Relaxed structures from a DFT study of the reaction Zn-O-H* + Ti(OMe)4 → Zn-O-Ti(OMe)3* + MeOH (next cycle's ligand exchange; following O-H* + ZnMe2 → O-ZnMe* + CH4 and then O-ZnMe* + H2O → O-Zn(OH)* + CH4; the grafted Zn is bonded to one O and one OH of the surface) on α-cristobalite SiO2(101) with 4.9 single silanols per nm²

They can include metastable forms, forms that only their symmetry keeps from distorting, and reference structures, such as a clean host or a free molecule. Many lattices were held, and may come from another functional. Learned potentials proposed many of the starting structures, and made any amorphous part.

A slab (4 C, 28 H, 69 O, 32 Si, 1 Ti and 1 Zn atoms), relaxed in r2SCAN+rVV10 with the first 40 atoms held:
135
Lattice="12.8567 0 0 -2.0524 12.6918 0 0 0 27.5" pbc="T T F"
H 7.08 2.814 6
H 3.353 5.987 6
H -0.375 9.16 6
H 8.755 12.333 6
H 1.73 0.184 6.474
H 10.859 3.357 6.474
H 7.132 6.53 6.474
H 3.405 9.703 6.474
O 5.86 1.102 7.332
O 2.133 4.275 7.332
O 11.262 7.448 7.332
O 7.535 10.621 7.332
Si 6.589 2.542 7.355
Si 2.862 5.715 7.355
Si -0.866 8.888 7.355
Si 8.264 12.061 7.355
Si 2.254 0.294 7.843
O 9.266 0.518 7.774
Si 11.383 3.467 7.843
O 5.539 3.691 7.774
Si 7.656 6.64 7.843
O 1.812 6.864 7.774
Si 3.929 9.813 7.843
O 10.942 10.037 7.774
O 0 2.816 7.898
O 9.129 5.989 7.898
O 5.402 9.162 7.898
O 1.675 12.335 7.898
Si 5.232 0.017 8.345
O 2.383 1.84 8.29
Si 1.505 3.19 8.345
O 11.512 5.013 8.29
Si 10.634 6.363 8.345
O 7.785 8.186 8.29
Si 6.907 9.536 8.345
O 4.058 11.358 8.29
O 7.806 2.577 8.414
O 4.078 5.75 8.414
O 0.351 8.923 8.414
O 9.48 12.096 8.414
Si 9.109 1.722 8.85
O 10.409 2.678 8.867
Si 5.378 4.892 8.853
O 6.68 5.848 8.866
Si 1.649 8.064 8.855
O 2.955 9.017 8.865
Si 10.779 11.236 8.855
O -0.776 12.195 8.866
O 5.224 0.662 9.829
O 1.525 3.843 9.817
O 10.663 7.03 9.812
O 6.932 10.157 9.833
O 1.444 7.477 10.345
O 10.565 10.662 10.348
O 8.941 1.161 10.36
O 5.201 4.301 10.35
O 9.177 5.38 11.188
Si 9.975 6.793 11.243
Si 4.554 0.415 11.279
O 0.092 2.175 11.251
Si 0.858 3.603 11.259
O 5.446 8.557 11.31
Si 6.264 9.95 11.282
O 1.735 11.691 11.268
O -0.177 4.799 11.587
O 8.959 7.999 11.584
O 5.283 11.207 11.564
O 3.565 1.636 11.664
Si 9.431 1.408 11.883
Si 5.672 4.543 11.882
Si 1.92 7.704 11.881
Si 11.078 10.859 11.876
O 3.384 7.06 12.11
O -0.321 10.22 12.075
O 10.885 0.786 12.176
O 9.54 2.978 12.245
O 7.149 3.943 12.163
O 5.781 6.112 12.224
O 2.051 9.262 12.245
O -1.659 12.429 12.245
Si 8.696 4.351 12.347
O 5.753 0.443 12.387
Si 12.45 1.126 12.39
O 2.025 3.65 12.376
O 11.124 6.787 12.382
Si 4.915 7.47 12.399
O 7.423 9.982 12.411
Si 1.211 10.645 12.425
Si -0.406 5.927 12.73
Si 5.064 12.32 12.705
O 8.358 0.653 12.844
Si 3.333 2.791 12.783
O 0.865 6.916 12.832
Si 8.745 9.108 12.752
O 10.015 10.103 12.841
O 4.644 3.749 12.853
O 8.958 5.064 13.796
O -0.156 1.792 13.857
O 5.066 8.057 13.901
O 1.39 11.28 13.864
H 9.885 5.059 14.086
O -0.783 5.199 14.144
O 4.79 11.586 14.14
H 0.757 1.751 14.184
O 2.951 2.187 14.236
H 5.96 8.264 14.202
O 8.421 8.367 14.165
H -0.37 4.346 14.323
H 8.711 7.451 14.254
H 5.643 1.725 14.825
H 3.637 1.767 14.792
Zn 2.812 11.876 14.832
H 8.299 2.732 15.031
H 5.355 11.807 14.961
H 6.762 3.61 15.253
H 7.697 12.408 15.287
O 5.218 1.102 15.429
C 7.634 3.19 15.775
H 8.165 4.019 16.252
O 5.902 12.333 16.302
C 7.287 12.646 16.275
H 9.504 1.017 16.479
O 7.241 2.248 16.732
O 3.307 11.69 16.697
Ti 6.491 0.622 16.963
H 4.465 9.991 16.998
H 7.815 12.052 17.027
H 2.709 9.787 17.227
C 3.552 10.467 17.377
H 3.671 10.662 18.447
O 6.332 0.644 18.754
H 7.178 2.418 19.39
C 6.664 1.536 19.79
H 5.756 1.857 20.309
H 7.321 1.035 20.509

A slab (4 C, 28 H, 69 O, 32 Si, 1 Ti and 1 Zn atoms), relaxed in r2SCAN+rVV10 with the first 40 atoms held:
135
Lattice="12.8567 0 0 -2.0524 12.6918 0 0 0 27.5" pbc="T T F"
H 7.08 2.814 6
H 3.353 5.987 6
H -0.375 9.16 6
H 8.755 12.333 6
H 1.73 0.184 6.474
H 10.859 3.357 6.474
H 7.132 6.53 6.474
H 3.405 9.703 6.474
O 5.86 1.102 7.332
O 2.133 4.275 7.332
O 11.262 7.448 7.332
O 7.535 10.621 7.332
Si 6.589 2.542 7.355
Si 2.862 5.715 7.355
Si -0.866 8.888 7.355
Si 8.264 12.061 7.355
Si 2.254 0.294 7.843
O 9.266 0.518 7.774
Si 11.383 3.467 7.843
O 5.539 3.691 7.774
Si 7.656 6.64 7.843
O 1.812 6.864 7.774
Si 3.929 9.813 7.843
O 10.942 10.037 7.774
O 0 2.816 7.898
O 9.129 5.989 7.898
O 5.402 9.162 7.898
O 1.675 12.335 7.898
Si 5.232 0.017 8.345
O 2.383 1.84 8.29
Si 1.505 3.19 8.345
O 11.512 5.013 8.29
Si 10.634 6.363 8.345
O 7.785 8.186 8.29
Si 6.907 9.536 8.345
O 4.058 11.358 8.29
O 7.806 2.577 8.414
O 4.078 5.75 8.414
O 0.351 8.923 8.414
O 9.48 12.096 8.414
Si 9.111 1.722 8.847
O 10.408 2.681 8.867
Si 5.378 4.892 8.855
O 6.68 5.849 8.866
Si 1.649 8.062 8.852
O 2.953 9.018 8.865
Si 10.781 11.237 8.855
O -0.775 12.195 8.866
O 5.21 0.658 9.828
O 1.528 3.86 9.806
O 10.671 7.028 9.813
O 6.899 10.173 9.834
O 1.451 7.44 10.329
O 10.577 10.663 10.35
O 8.954 1.144 10.351
O 5.214 4.306 10.358
O 9.179 5.402 11.21
Si 9.989 6.807 11.249
Si 4.562 0.446 11.294
O 0.134 2.183 11.255
Si 0.876 3.623 11.254
O 5.46 8.562 11.327
Si 6.263 9.965 11.301
O 1.747 11.721 11.346
O -0.179 4.806 11.579
O 8.983 8.02 11.583
O 3.574 1.672 11.659
O 5.27 11.194 11.657
Si 9.465 1.409 11.864
Si 5.692 4.545 11.888
Si 1.942 7.68 11.855
Si -1.75 10.862 11.873
O 3.405 7.034 12.095
O -0.297 10.209 12.067
O 10.922 0.792 12.16
O 9.575 2.984 12.197
O 7.169 3.94 12.169
O 5.813 6.115 12.232
O 2.088 9.245 12.17
O -1.622 12.432 12.237
Si 8.719 4.343 12.347
O 5.783 0.507 12.367
Si 12.487 1.129 12.386
O 2.052 3.71 12.355
O 11.138 6.797 12.389
Si 4.928 7.461 12.399
O 7.447 9.998 12.404
Si 1.238 10.606 12.437
Si -0.391 5.933 12.725
Si 8.768 9.129 12.748
Si 5.068 12.379 12.731
O 8.395 0.676 12.838
Si 3.337 2.822 12.786
O 0.884 6.916 12.824
O 10.043 10.115 12.845
O 4.657 3.775 12.871
O 8.998 4.999 13.82
O -0.123 1.791 13.857
O 5.061 8.04 13.91
O 1.42 11.104 13.927
H 9.935 5.013 14.081
O -0.757 5.202 14.141
H 0.803 1.795 14.156
O 2.92 2.229 14.225
H 5.951 8.28 14.199
O 8.429 8.39 14.161
O 4.815 11.754 14.232
H -0.337 4.351 14.313
H 8.794 7.507 14.29
H 3.555 1.649 14.745
H 7.354 3.105 14.823
Zn 2.783 11.716 14.956
H 5.262 12.298 14.953
H 6.688 4.689 15.313
H 9.362 1.562 15.508
O 4.631 0.901 15.577
H 5.151 3.035 15.681
C 6.996 3.703 15.663
O 7.611 0.675 16.141
O 5.887 3.047 16.311
C 8.952 1.05 16.385
H 7.786 3.809 16.404
H 9.56 0.161 16.582
Ti 5.874 0.854 16.813
H 5.371 10.63 16.793
O 3.527 11.593 16.805
H 9.023 1.717 17.251
H 3.977 9.643 17.296
C 4.425 10.64 17.348
H 4.633 10.88 18.396
O 5.617 1.333 18.526
H 4.689 3.122 18.952
H 3.785 1.659 19.419
C 4.783 2.106 19.351
H 5.214 2.159 20.356

A slab (4 C, 28 H, 69 O, 32 Si, 1 Ti and 1 Zn atoms), relaxed in r2SCAN+rVV10 with the first 40 atoms held:
135
Lattice="12.8567 0 0 -2.0524 12.6918 0 0 0 27.5" pbc="T T F"
H 7.08 2.814 6
H 3.353 5.987 6
H -0.375 9.16 6
H 8.755 12.333 6
H 1.73 0.184 6.474
H 10.859 3.357 6.474
H 7.132 6.53 6.474
H 3.405 9.703 6.474
O 5.86 1.102 7.332
O 2.133 4.275 7.332
O 11.262 7.448 7.332
O 7.535 10.621 7.332
Si 6.589 2.542 7.355
Si 2.862 5.715 7.355
Si -0.866 8.888 7.355
Si 8.264 12.061 7.355
Si 2.254 0.294 7.843
O 9.266 0.518 7.774
Si 11.383 3.467 7.843
O 5.539 3.691 7.774
Si 7.656 6.64 7.843
O 1.812 6.864 7.774
Si 3.929 9.813 7.843
O 10.942 10.037 7.774
O 0 2.816 7.898
O 9.129 5.989 7.898
O 5.402 9.162 7.898
O 1.675 12.335 7.898
Si 5.232 0.017 8.345
O 2.383 1.84 8.29
Si 1.505 3.19 8.345
O 11.512 5.013 8.29
Si 10.634 6.363 8.345
O 7.785 8.186 8.29
Si 6.907 9.536 8.345
O 4.058 11.358 8.29
O 7.806 2.577 8.414
O 4.078 5.75 8.414
O 0.351 8.923 8.414
O 9.48 12.096 8.414
Si 9.109 1.722 8.849
O 10.409 2.678 8.867
Si 5.378 4.892 8.853
O 6.68 5.848 8.866
Si 1.649 8.064 8.855
O 2.955 9.017 8.865
Si 10.779 11.236 8.855
O -0.776 12.195 8.865
O 5.225 0.659 9.831
O 1.525 3.844 9.816
O 10.663 7.029 9.813
O 6.929 10.158 9.833
O 1.446 7.472 10.343
O 10.569 10.66 10.348
O 8.942 1.158 10.358
O 5.201 4.299 10.35
O 9.177 5.38 11.191
Si 9.976 6.793 11.245
Si 4.558 0.413 11.282
O 0.095 2.175 11.25
Si 0.86 3.603 11.259
O 5.45 8.554 11.311
Si 6.265 9.949 11.283
O 1.738 11.689 11.275
O -0.176 4.798 11.587
O 8.961 8 11.586
O 5.28 11.202 11.57
O 3.568 1.634 11.664
Si 9.435 1.406 11.881
Si 5.674 4.538 11.881
Si 1.924 7.699 11.878
Si 11.083 10.858 11.875
O 3.388 7.055 12.107
O -0.317 10.218 12.076
O 10.889 0.784 12.174
O 9.544 2.976 12.241
O 7.151 3.937 12.16
O 5.785 6.107 12.224
O 2.058 9.257 12.238
O -1.654 12.429 12.241
Si 8.697 4.348 12.347
O 5.757 0.441 12.39
Si 12.453 1.124 12.389
O 2.028 3.65 12.374
O 11.126 6.786 12.382
Si 4.918 7.464 12.398
O 7.427 9.984 12.409
Si 1.216 10.638 12.427
Si -0.404 5.926 12.73
Si 5.067 12.319 12.709
O 8.363 0.652 12.842
Si 3.334 2.788 12.783
O 0.868 6.913 12.83
Si 8.748 9.11 12.752
O 10.019 10.103 12.841
O 4.645 3.745 12.854
O 8.957 5.054 13.799
O -0.153 1.789 13.857
O 5.07 8.047 13.903
O 1.401 11.259 13.871
H 9.883 5.047 14.091
O -0.781 5.201 14.145
O 4.808 11.587 14.149
H 0.761 1.752 14.181
O 2.945 2.181 14.233
H 5.963 8.26 14.201
O 8.419 8.373 14.166
H -0.36 4.353 14.332
H 8.72 7.462 14.264
H 3.62 1.735 14.783
H 5.609 1.683 14.829
Zn 2.828 11.812 14.855
H 8.135 2.755 15.009
H 5.369 11.836 14.963
H 6.612 3.641 15.295
H 7.692 12.569 15.279
O 5.189 1.059 15.436
C 7.505 3.219 15.779
H 8.062 4.047 16.228
C 9.333 0.071 16.276
O 5.908 12.401 16.301
H 9.462 1.133 16.51
O 3.337 11.653 16.713
O 7.15 2.285 16.759
Ti 6.464 0.627 16.978
H 4.545 9.989 17.009
H 7.833 12.166 17.006
H 2.799 9.738 17.266
C 3.626 10.442 17.398
H 3.754 10.649 18.465
O 6.306 0.631 18.769
H 6.971 2.469 19.438
C 6.602 1.511 19.825
H 5.7 1.69 20.42
H 7.367 1.069 20.472

A slab (4 C, 28 H, 69 O, 32 Si, 1 Ti and 1 Zn atoms), relaxed in r2SCAN+rVV10 with the first 40 atoms held:
135
Lattice="12.8567 0 0 -2.0524 12.6918 0 0 0 27.5" pbc="T T F"
H 7.08 2.814 6
H 3.353 5.987 6
H -0.375 9.16 6
H 8.755 12.333 6
H 1.73 0.184 6.474
H 10.859 3.357 6.474
H 7.132 6.53 6.474
H 3.405 9.703 6.474
O 5.86 1.102 7.332
O 2.133 4.275 7.332
O 11.262 7.448 7.332
O 7.535 10.621 7.332
Si 6.589 2.542 7.355
Si 2.862 5.715 7.355
Si -0.866 8.888 7.355
Si 8.264 12.061 7.355
Si 2.254 0.294 7.843
O 9.266 0.518 7.774
Si 11.383 3.467 7.843
O 5.539 3.691 7.774
Si 7.656 6.64 7.843
O 1.812 6.864 7.774
Si 3.929 9.813 7.843
O 10.942 10.037 7.774
O 0 2.816 7.898
O 9.129 5.989 7.898
O 5.402 9.162 7.898
O 1.675 12.335 7.898
Si 5.232 0.017 8.345
O 2.383 1.84 8.29
Si 1.505 3.19 8.345
O 11.512 5.013 8.29
Si 10.634 6.363 8.345
O 7.785 8.186 8.29
Si 6.907 9.536 8.345
O 4.058 11.358 8.29
O 7.806 2.577 8.414
O 4.078 5.75 8.414
O 0.351 8.923 8.414
O 9.48 12.096 8.414
Si 9.108 1.72 8.851
O 10.408 2.677 8.867
Si 5.379 4.895 8.856
O 6.682 5.849 8.865
Si 1.65 8.065 8.855
O 2.955 9.019 8.865
Si 10.778 11.236 8.855
O -0.775 12.193 8.866
O 5.214 0.647 9.837
O 1.523 3.835 9.821
O 10.649 7.005 9.824
O 6.96 10.183 9.817
O 1.457 7.479 10.348
O 10.559 10.656 10.344
O 8.927 1.144 10.352
O 5.203 4.343 10.367
O 0.084 2.161 11.246
O 9.208 5.332 11.244
O 5.468 8.508 11.189
Si 6.262 9.918 11.235
Si 4.549 0.42 11.294
Si 0.851 3.589 11.261
Si 9.981 6.758 11.266
O 1.714 11.704 11.311
O 5.229 11.125 11.533
O -0.182 4.79 11.586
O 8.951 7.957 11.605
O 3.582 1.655 11.676
Si 9.412 1.349 11.885
Si 5.67 4.564 11.905
Si 1.922 7.712 11.885
Si 11.064 10.846 11.875
O 10.882 0.751 12.149
O 3.401 7.1 12.129
O -0.338 10.199 12.075
O 7.136 3.949 12.175
O -1.661 12.413 12.247
O 9.495 2.909 12.281
O 5.787 6.131 12.291
O 2.044 9.27 12.253
O 5.765 0.432 12.388
Si 12.439 1.108 12.382
O 2.006 3.636 12.388
Si 8.691 4.305 12.396
O 11.14 6.786 12.394
Si 4.939 7.502 12.355
O 7.394 9.945 12.39
Si 1.184 10.641 12.447
Si -0.395 5.915 12.737
Si 8.724 9.088 12.746
Si 5.036 12.246 12.673
O 8.365 0.522 12.812
Si 3.331 2.804 12.803
O 0.881 6.902 12.83
O 9.991 10.085 12.83
O 4.618 3.79 12.857
O -0.182 1.778 13.849
O 5.164 8.265 13.791
O 8.949 4.994 13.852
O 1.339 11.236 13.904
H 9.873 4.981 14.15
H 6.068 8.205 14.138
H 4.909 10.504 14.107
O 4.705 11.455 14.09
H 0.719 1.716 14.202
O -0.758 5.19 14.154
O 8.356 8.377 14.167
O 2.986 2.194 14.257
H -0.339 4.341 14.338
H 8.747 7.514 14.346
H 5.779 1.595 14.692
H 3.734 1.824 14.786
Zn 2.691 11.945 14.891
H 9.609 1.343 15.028
O 5.214 1.119 15.317
O 7.687 1.554 15.744
C 9.063 1.835 15.842
H 9.222 2.917 15.757
H 7.139 11.674 16.316
O 3.335 11.731 16.697
H 9.478 1.492 16.798
Ti 6.544 0.671 16.889
H 5.978 10.469 16.92
H 3.289 9.684 17.03
C 6.583 11.342 17.203
H 4.453 3.129 17.609
C 3.206 10.628 17.58
H 6.104 3.791 17.691
O 5.773 12.371 17.709
H 7.302 11.028 17.968
O 5.925 1.782 18.148
H 2.231 10.658 18.078
C 5.403 3.089 18.155
H 3.99 10.667 18.341
H 5.228 3.398 19.191

A slab (4 C, 28 H, 69 O, 32 Si, 1 Ti and 1 Zn atoms), relaxed in r2SCAN+rVV10 with the first 40 atoms held:
135
Lattice="12.8567 0 0 -2.0524 12.6918 0 0 0 27.5" pbc="T T F"
H 7.08 2.814 6
H 3.353 5.987 6
H -0.375 9.16 6
H 8.755 12.333 6
H 1.73 0.184 6.474
H 10.859 3.357 6.474
H 7.132 6.53 6.474
H 3.405 9.703 6.474
O 5.86 1.102 7.332
O 2.133 4.275 7.332
O 11.262 7.448 7.332
O 7.535 10.621 7.332
Si 6.589 2.542 7.355
Si 2.862 5.715 7.355
Si -0.866 8.888 7.355
Si 8.264 12.061 7.355
Si 2.254 0.294 7.843
O 9.266 0.518 7.774
Si 11.383 3.467 7.843
O 5.539 3.691 7.774
Si 7.656 6.64 7.843
O 1.812 6.864 7.774
Si 3.929 9.813 7.843
O 10.942 10.037 7.774
O 0 2.816 7.898
O 9.129 5.989 7.898
O 5.402 9.162 7.898
O 1.675 12.335 7.898
Si 5.232 0.017 8.345
O 2.383 1.84 8.29
Si 1.505 3.19 8.345
O 11.512 5.013 8.29
Si 10.634 6.363 8.345
O 7.785 8.186 8.29
Si 6.907 9.536 8.345
O 4.058 11.358 8.29
O 7.806 2.577 8.414
O 4.078 5.75 8.414
O 0.351 8.923 8.414
O 9.48 12.096 8.414
Si 9.109 1.72 8.853
O 10.408 2.677 8.867
Si 5.379 4.895 8.856
O 6.682 5.849 8.865
Si 1.65 8.065 8.854
O 2.955 9.019 8.865
Si 10.779 11.236 8.855
O -0.775 12.194 8.865
O 5.208 0.645 9.839
O 1.517 3.844 9.815
O 10.647 7.006 9.824
O 6.961 10.185 9.816
O 1.454 7.476 10.345
O 10.568 10.656 10.347
O 8.931 1.145 10.356
O 5.201 4.346 10.369
O 0.076 2.175 11.244
O 9.193 5.344 11.248
O 5.456 8.519 11.184
Si 6.256 9.926 11.231
Si 4.544 0.434 11.298
Si 0.838 3.606 11.252
Si 9.972 6.767 11.264
O 1.702 11.723 11.336
O 5.228 11.139 11.524
O -0.197 4.806 11.573
O 8.947 7.971 11.597
O 3.584 1.676 11.673
Si 9.408 1.356 11.892
Si 5.66 4.573 11.909
Si 1.916 7.716 11.881
Si 11.063 10.857 11.88
O 3.394 7.104 12.132
O -0.341 10.213 12.103
O 10.88 0.767 12.167
O 7.125 3.956 12.186
O 2.04 9.275 12.239
O -1.667 12.427 12.243
O 9.483 2.919 12.281
O 5.783 6.143 12.288
O 5.766 0.445 12.388
Si 12.439 1.124 12.386
O 1.997 3.665 12.372
Si 8.68 4.314 12.398
O 11.128 6.794 12.397
Si 4.931 7.512 12.35
O 7.384 9.952 12.39
Si 1.187 10.645 12.467
Si -0.405 5.924 12.731
Si 8.719 9.099 12.741
Si 5.033 12.252 12.671
O 8.361 0.528 12.819
Si 3.313 2.825 12.797
O 0.871 6.911 12.826
O 9.982 10.1 12.829
O 4.604 3.808 12.862
O -0.165 1.796 13.849
O 5.159 8.282 13.783
O 8.942 4.998 13.856
O 1.367 11.211 13.932
H 9.867 4.993 14.15
O -0.763 5.19 14.145
H 6.064 8.222 14.128
H 4.875 10.486 14.067
O 4.698 11.443 14.08
H 0.747 1.756 14.179
O 2.94 2.216 14.244
O 8.356 8.381 14.161
H -0.344 4.34 14.323
H 8.737 7.51 14.327
H 5.723 1.594 14.628
H 3.694 1.826 14.763
Zn 2.719 11.958 14.899
H 9.527 0.844 15.345
O 5.131 1.164 15.26
H 9.295 2.605 15.35
O 7.624 1.504 15.795
C 9.02 1.672 15.855
H 5.437 3.871 16.703
O 3.332 11.835 16.736
H 9.373 1.718 16.892
Ti 6.367 0.869 16.968
H 3.869 3.138 17.11
H 4.207 9.997 17.163
H 6.798 11.551 17.271
C 4.874 3.353 17.489
H 2.461 10.122 17.488
C 3.413 10.66 17.528
O 5.519 2.165 17.881
O 7.501 0.151 18.175
C 6.489 11.908 18.263
H 4.79 4.016 18.357
H 3.626 10.922 18.568
H 7.358 12.364 18.751
H 6.176 11.045 18.861

A slab (4 C, 28 H, 69 O, 32 Si, 1 Ti and 1 Zn atoms), relaxed in r2SCAN+rVV10 with the first 40 atoms held:
135
Lattice="12.8567 0 0 -2.0524 12.6918 0 0 0 27.5" pbc="T T F"
H 7.08 2.814 6
H 3.353 5.987 6
H -0.375 9.16 6
H 8.755 12.333 6
H 1.73 0.184 6.474
H 10.859 3.357 6.474
H 7.132 6.53 6.474
H 3.405 9.703 6.474
O 5.86 1.102 7.332
O 2.133 4.275 7.332
O 11.262 7.448 7.332
O 7.535 10.621 7.332
Si 6.589 2.542 7.355
Si 2.862 5.715 7.355
Si -0.866 8.888 7.355
Si 8.264 12.061 7.355
Si 2.254 0.294 7.843
O 9.266 0.518 7.774
Si 11.383 3.467 7.843
O 5.539 3.691 7.774
Si 7.656 6.64 7.843
O 1.812 6.864 7.774
Si 3.929 9.813 7.843
O 10.942 10.037 7.774
O 0 2.816 7.898
O 9.129 5.989 7.898
O 5.402 9.162 7.898
O 1.675 12.335 7.898
Si 5.232 0.017 8.345
O 2.383 1.84 8.29
Si 1.505 3.19 8.345
O 11.512 5.013 8.29
Si 10.634 6.363 8.345
O 7.785 8.186 8.29
Si 6.907 9.536 8.345
O 4.058 11.358 8.29
O 7.806 2.577 8.414
O 4.078 5.75 8.414
O 0.351 8.923 8.414
O 9.48 12.096 8.414
Si 9.11 1.721 8.846
O 10.408 2.68 8.867
Si 5.379 4.891 8.855
O 6.68 5.849 8.866
Si 1.649 8.064 8.855
O 2.955 9.018 8.865
Si 10.781 11.237 8.855
O -0.776 12.196 8.865
O 5.218 0.665 9.828
O 1.52 3.857 9.808
O 10.655 7.017 9.82
O 6.918 10.163 9.832
O 8.948 1.136 10.345
O 1.448 7.473 10.344
O 5.212 4.301 10.355
O 10.583 10.662 10.35
O 0.082 2.199 11.243
Si 0.845 3.627 11.247
O 9.147 5.413 11.241
Si 4.552 0.43 11.281
Si 9.97 6.81 11.258
O 5.456 8.555 11.318
Si 6.259 9.956 11.287
O 1.737 11.704 11.291
O -0.189 4.825 11.571
O 8.977 8.038 11.588
O 5.263 11.198 11.588
O 3.559 1.65 11.659
Si 9.444 1.406 11.861
Si 5.676 4.539 11.89
Si 1.926 7.705 11.878
Si 11.096 10.878 11.876
O 3.389 7.059 12.111
O -0.31 10.234 12.101
O 10.896 0.783 12.169
O 9.555 2.981 12.183
O 7.146 3.931 12.191
O 5.784 6.109 12.233
O 2.062 9.264 12.231
O -1.635 12.453 12.221
O 5.76 0.465 12.38
Si 12.457 1.139 12.38
O 2.017 3.682 12.357
Si 8.697 4.335 12.368
O 11.121 6.803 12.396
Si 4.919 7.467 12.405
O 7.426 10.007 12.406
Si 1.229 10.646 12.442
Si -0.407 5.94 12.729
Si 5.068 12.34 12.705
O 8.366 0.667 12.824
Si 3.311 2.809 12.772
O 0.867 6.925 12.832
Si 8.753 9.148 12.752
O 10.022 10.142 12.846
O 4.632 3.753 12.854
O -0.147 1.8 13.849
O 8.977 4.963 13.849
O 5.065 8.055 13.908
O 1.434 11.251 13.891
H 9.911 4.973 14.117
O -0.773 5.198 14.139
H 0.77 1.772 14.167
O 2.905 2.21 14.22
H 5.958 8.27 14.207
O 8.412 8.423 14.17
O 4.828 11.65 14.173
H -0.342 4.355 14.32
H 8.828 7.573 14.35
H 5.587 1.745 14.62
H 3.609 1.787 14.761
Zn 2.83 11.909 14.856
H 5.375 12.024 14.94
H 9.808 0.165 15.245
O 5.159 1.187 15.284
H 5.599 3.869 15.525
H 7.33 4.3 15.545
H 9.253 1.753 15.834
C 9.288 0.681 16.058
O 7.975 0.15 16.184
C 6.498 3.933 16.154
O 6.812 2.678 16.698
O 3.349 11.913 16.724
Ti 6.432 0.929 16.882
H 9.843 0.525 16.988
H 6.301 4.651 16.958
H 4.5 10.249 17.198
H 2.745 10.08 17.459
C 3.593 10.768 17.53
H 3.721 11.079 18.571
O 6.381 0.868 18.688
H 6.888 2.76 19.345
C 6.546 1.793 19.732
H 5.598 1.937 20.262
H 7.287 1.415 20.445

A slab (3 C, 24 H, 68 O, 32 Si, 1 Ti and 1 Zn atoms), relaxed in r2SCAN+rVV10 with the first 40 atoms held:
129
Lattice="12.8567 0 0 -2.0524 12.6918 0 0 0 27.5" pbc="T T F"
H 7.08 2.814 6
H 3.353 5.987 6
H -0.375 9.16 6
H 8.755 12.333 6
H 1.73 0.184 6.474
H 10.859 3.357 6.474
H 7.132 6.53 6.474
H 3.405 9.703 6.474
O 5.86 1.102 7.332
O 2.133 4.275 7.332
O 11.262 7.448 7.332
O 7.535 10.621 7.332
Si 6.589 2.542 7.355
Si 2.862 5.715 7.355
Si -0.866 8.888 7.355
Si 8.264 12.061 7.355
Si 2.254 0.294 7.843
O 9.266 0.518 7.774
Si 11.383 3.467 7.843
O 5.539 3.691 7.774
Si 7.656 6.64 7.843
O 1.812 6.864 7.774
Si 3.929 9.813 7.843
O 10.942 10.037 7.774
O 0 2.816 7.898
O 9.129 5.989 7.898
O 5.402 9.162 7.898
O 1.675 12.335 7.898
Si 5.232 0.017 8.345
O 2.383 1.84 8.29
Si 1.505 3.19 8.345
O 11.512 5.013 8.29
Si 10.634 6.363 8.345
O 7.785 8.186 8.29
Si 6.907 9.536 8.345
O 4.058 11.358 8.29
O 7.806 2.577 8.414
O 4.078 5.75 8.414
O 0.351 8.923 8.414
O 9.48 12.096 8.414
Si 9.109 1.72 8.852
O 10.408 2.678 8.867
Si 5.379 4.895 8.856
O 6.682 5.85 8.864
Si 1.65 8.064 8.853
O 2.954 9.02 8.864
Si 10.778 11.236 8.855
O -0.776 12.193 8.865
O 5.213 0.64 9.84
O 1.521 3.838 9.819
O 10.65 7.008 9.823
O 6.955 10.187 9.816
O 1.46 7.464 10.34
O 10.561 10.654 10.344
O 8.935 1.146 10.356
O 5.205 4.345 10.366
O 0.072 2.176 11.248
O 9.192 5.353 11.247
O 5.445 8.535 11.193
Si 6.255 9.935 11.235
Si 4.535 0.439 11.296
Si 0.847 3.601 11.26
Si 9.976 6.772 11.264
O 1.682 11.732 11.331
O 5.236 11.155 11.537
O -0.185 4.808 11.577
O 8.952 7.978 11.594
O 3.587 1.691 11.656
Si 9.413 1.367 11.889
Si 5.662 4.578 11.905
Si 1.921 7.713 11.875
Si 11.06 10.854 11.876
O 3.397 7.103 12.14
O -0.346 10.203 12.092
O 10.878 0.769 12.176
O 7.128 3.959 12.181
O 2.047 9.278 12.209
O -1.667 12.424 12.235
O 9.493 2.93 12.274
O 5.794 6.151 12.272
O 5.742 0.438 12.399
Si 12.441 1.121 12.388
O 1.998 3.651 12.388
Si 8.681 4.321 12.395
O 11.131 6.795 12.396
Si 4.934 7.513 12.354
O 7.385 9.956 12.392
Si 1.181 10.637 12.449
Si -0.399 5.927 12.732
Si 8.719 9.101 12.741
Si 5.027 12.279 12.67
O 8.349 0.562 12.823
Si 3.329 2.823 12.803
O 0.873 6.92 12.826
O 9.981 10.103 12.832
O 4.599 3.831 12.857
O 5.169 8.269 13.794
O -0.153 1.782 13.855
O 8.941 4.995 13.858
O 1.364 11.179 13.924
O -0.753 5.198 14.148
H 6.076 8.204 14.132
H 4.942 10.539 14.11
O 4.711 11.484 14.096
H 0.763 1.748 14.174
O 2.974 2.19 14.24
H 9.864 4.979 14.156
O 8.352 8.379 14.158
H -0.323 4.353 14.33
H 8.743 7.514 14.33
H 3.704 1.787 14.784
Zn 2.735 11.881 14.888
H 8.008 2.095 15.261
O 4.913 1.019 15.558
H 9.138 0.796 15.709
C 8.478 1.575 16.104
H 3.829 9.379 16.534
H 9.079 2.294 16.672
O 3.423 11.391 16.747
H 5.258 10.412 16.809
Ti 5.762 0.587 17.025
O 7.509 1.002 16.951
C 4.207 10.252 17.076
H 4.141 10.052 18.149
H 3.245 2.313 18.193
O 4.976 1.222 18.517
C 3.781 1.788 18.992
H 3.128 1.007 19.398
H 4.006 2.502 19.791
